Calculated properties

ordered Cd0.2Zn0.8Te0.8S0.2 in Imm2, temp. 300 K / r²SCAN+rVV10 / lattice thermal conductivity: 8.5 W/m-K / k_L (no isotope scattering): 8.8 W/m-K / κ_lat (grain size 100 nm): 3.7 W/m-K / phononic thermal diffusivity: 5.9 mm²/s / constant-volume heat capacity: 1.45 MJ/(m³ K) / heat-capacity-weighted anharmonic phonon linewidth as a percentage of frequency: 1.1
CaFe3O5 in Cmcm, at 300 K / r²SCAN+U / lattice thermal conductivity: 5.8 W/m-K / k_L (no isotope scattering): 5.8 W/m-K / κ_lat (grain size 100 nm): 4.4 W/m-K / phononic thermal diffusivity: 1.9 mm²/s / constant-volume heat capacity: 3.10 MJ/(m³ K) / heat-capacity-weighted anharmonic phonon linewidth as a percentage of frequency: 3.0
ordered MoTe0.5Se0.5S in P3m1, temp. 600 K / r²SCAN+rVV10 (remark: metallic, and in good metals electrons carry most of the heat; the lattice part leaves out scattering by electrons, so may be too high) / a-axis lattice thermal conductivity: 26 W/m-K / lattice thermal conductivity along [010]: 26 W/m-K / κ_ph ∥ c: 0.38 W/m-K
Ca1 Ir1 O6 Sc1 in P-31c, temp. 600 K / DFT (r2SCAN) / a-axis lattice thermal conductivity: 2.7 W/m-K / lattice thermal conductivity along [010]: 2.7 W/m-K / κ_ph ∥ c: 1.6 W/m-K